Simulation summary

[transition-state theory on r2SCAN+rVV10] Si(100)-(2×1), with one H on each dimer atom, tricarbonyl(trimethylenemethane)ruthenium adsorbed, 1.18 nm² cell, gas at 10 Pa (remark: not checked against measurements): log10 of the equilibrium fractional coverage by the intact molecule at 250 °C, ignoring reactions = -10.0
[transition-state theory on ωB97M-V//r2SCAN+rVV10] H-covered Si0.5Ge0.5(100)-(2×1) in which both atoms of every dimer carry one H each, SiH4 adsorbed, lateral cell area 1.22 nm², under 10 Pa of gas (remark: not checked against measurements; one random arrangement of the alloy): log10 of the equilibrium fractional coverage by the intact molecule at 250 °C, ignoring reactions = -7.5
[transition-state theory on rev-vdW-DF2//r2SCAN+rVV10] bare TiN(100), bis(ethylcyclopentadienyl)ruthenium adsorbed on a full inhibitor layer of trimethoxy(propyl)silane (bound by Si(nPr)(OMe)3 → SiC5H13O2* + CH3O*; 1.7 per nm²), 1.78 nm² cell, gas at 10 Pa (remark: not checked against measurements; its electronic state is in doubt; with estimated vibrations): log10 of the equilibrium fractional coverage by the intact molecule at 250 °C, ignoring reactions = -9.5
[transition-state theory on HSE06-D3(BJ)//r2SCAN+rVV10] amorphous HfO2 with 6.7 OH per 100 Å² of surface, butyltrihydroxysilane adsorbed, lateral cell area 1.19 nm², under 10 Pa of gas (remark: not checked against measurements; one patch of a glass that a learned potential made): log10 of the equilibrium fractional coverage by the intact molecule at 250 °C, ignoring reactions = 0.0
[transition-state theory on optB88-vdW//r2SCAN+rVV10] a-Si3N4 with 4.3 NH2/nm² and 4.3 NH/nm², bis(ethylcyclopentadienyl)ruthenium adsorbed on a full inhibitor layer of dichlorodimethylsilane (bound by SiMe2Cl2 + H* → SiC2H6Cl* + HCl; 2.6 per nm²), lateral cell area 1.16 nm², under 10 Pa of gas (remark: not checked against measurements; one patch of a glass that a learned potential made; the slab has a lower form; with estimated vibrations): log10 of the equilibrium fractional coverage by the intact molecule at 250 °C, ignoring reactions = -4.6
[transition-state theory on optB88-vdW//r2SCAN+rVV10] methylated a-SiO2 (SiOCH model) with 2.8 Si-CH3 and 1.4 OH per nm², bis(acetylacetonato)dicarbonylruthenium adsorbed on a full inhibitor layer of bis(dimethylamino)dimethylsilane (bound by SiMe2(NMe2)2 + H* → SiC4H12N* + C2H7N; 0.7 per nm²), lateral cell area 1.45 nm², under 10 Pa of gas (remark: not checked against measurements; one patch of a glass that a learned potential made; the slab may have a lower form; with estimated vibrations): log10 of the equilibrium fractional coverage by the intact molecule at 250 °C, ignoring reactions = -5.1
[transition-state theory on rev-vdW-DF2//r2SCAN+rVV10] clean (0001) facet of Co, 3-hexyne adsorbed, lateral cell area 0.84 nm², under 10 Pa of gas (remark: this method missed its lab check on desorption): log10 of the equilibrium fractional coverage by the intact molecule at 250 °C, ignoring reactions = 0.0
[transition-state theory on r2SCAN+rVV10] clean (0001) facet of Ru, bis(ethylcyclopentadienyl)ruthenium adsorbed on a full inhibitor layer of hexafluoroacetylacetone (enol) (bound by Hhfac → C5HO2F6* + ½ H2; 2.5 per nm²), lateral cell area 1.57 nm², under 10 Pa of gas (remark: not checked against measurements; with estimated vibrations): log10 of the equilibrium fractional coverage by the intact molecule at 250 °C, ignoring reactions = -8.0
[transition-state theory on r2SCAN+rVV10] bare Mo(110), MoO2Cl2 adsorbed on a full inhibitor layer of C6H6 (bound by C6H6 → C6H5* + ½ H2; 2.6 per nm²), 1.54 nm² cell, gas at 10 Pa (remark: not checked against measurements; it binds more strongly between the inhibitors; with estimated vibrations): log10 of the equilibrium fractional coverage by the intact molecule at 400 °C, ignoring reactions = -2.6
[transition-state theory on r2SCAN+rVV10] Cu2O(100) slab with 5.6 bridge-bonded OH per nm² (native Cu oxide model), tetraisopropoxohafnium adsorbed, lateral cell area 1.43 nm², under 10 Pa of gas (remark: not checked against measurements; crowded by its periodic images; includes a rearrangement of the surface): log10 of the equilibrium fractional coverage by the intact molecule at 250 °C, ignoring reactions = -0.6
[transition-state theory on ωB97M-V//r2SCAN+rVV10] amorphous Al2O3 with 7.2 OH per 100 Å² of surface, pyridine adsorbed, lateral cell area 1.11 nm², under 10 Pa of gas (remark: not checked against measurements; includes a surface proton's move; one patch of a glass that a learned potential made; the slab has a lower form): log10 of the equilibrium fractional coverage by the intact molecule at 250 °C, ignoring reactions = -0.2
[transition-state theory on r2SCAN+rVV10] hydroxylated ZrO2(-111) in the monoclinic phase, with 4.5 bridging OH/nm², MoO2Cl2 adsorbed on a full inhibitor layer of butanal (bound by butanal + H* → C4H9O*; 3.0 per nm²), less one molecule per cell,, lateral cell area 1.33 nm², under 10 Pa of gas (remark: not checked against measurements; with estimated vibrations): log10 of the equilibrium fractional coverage by the intact molecule at 400 °C, ignoring reactions = 0.0
[transition-state theory on rev-vdW-DF2//r2SCAN+rVV10] clean (111) facet of Cu, bis(cyclopentadienyl)ruthenium adsorbed on a full inhibitor layer of aniline (bound by aniline → C6H6N* + ½ H2; 5.4 per nm²), lateral cell area 1.48 nm², under 10 Pa of gas (remark: not checked against measurements; with estimated vibrations): log10 of the equilibrium fractional coverage by the intact molecule at 250 °C, ignoring reactions = -9.4
[transition-state theory on r2SCAN+rVV10] amorphous WO3 with 4.1 OH per nm² (a model of tungsten's native oxide), MoO2Cl2 adsorbed on a full inhibitor layer of ethanol (bound by EtOH + OH* → C2H5O* + H2O; 3.4 per nm²), less one molecule per cell,, 1.46 nm² cell, gas at 10 Pa (remark: not checked against measurements; one patch of a glass that a learned potential made; with estimated vibrations): log10 of the equilibrium fractional coverage by the intact molecule at 400 °C, ignoring reactions = -8.3
[transition-state theory on optB88-vdW//r2SCAN+rVV10] bare W(110), MoCl5 adsorbed on a full inhibitor layer of dichlorodimethylsilane (bound by SiMe2Cl2 → SiC2H6* + 2 Cl*; 2.0 per nm²), less one molecule per cell,, 1.48 nm² cell, gas at 10 Pa (remark: not checked against measurements; the inhibitors move aside, over an unknown barrier; with estimated vibrations): log10 of the equilibrium fractional coverage by the intact molecule at 400 °C, ignoring reactions = 0.0
[transition-state theory on optB88-vdW//r2SCAN+rVV10] bare NiAl(110), MoCl5 adsorbed on a full inhibitor layer of aniline (bound by aniline → C6H6N* + ½ H2; 4.3 per nm²), 0.92 nm² cell, gas at 10 Pa (remark: not checked against measurements; the adsorbed precursor is ionized, so this holds only at about one per cell; with estimated vibrations): log10 of the equilibrium fractional coverage by the intact molecule at 400 °C, ignoring reactions = -7.0
[transition-state theory on ωB97M-V//r2SCAN+rVV10] AlN(0001) with 75% of the surface Al atoms bearing NH2 and 25% bearing NH3, HfCl4 adsorbed, lateral cell area 1.00 nm², under 10 Pa of gas (remark: not checked against measurements; the polar slab has an unscreened field): log10 of the equilibrium fractional coverage by the intact molecule at 250 °C, ignoring reactions = 0.0
[transition-state theory on r2SCAN+rVV10] clean (001) surface of C54-TiSi2, HfCl4 adsorbed, lateral cell area 1.57 nm², under 10 Pa of gas (remark: not checked against measurements; the slab has a lower form): log10 of the equilibrium fractional coverage by the intact molecule at 250 °C, ignoring reactions = 0.0